DFT results

Crystal & Symmetry & Functional & Theoretical band gap [eV] \\
\hline
orthorhombic SrCaMgAsBi & Cmc21, #36 & PBEsol & 0.8 \\
orthorhombic La2Pt2Al & Immm, #71 & HISS & 0.0 \\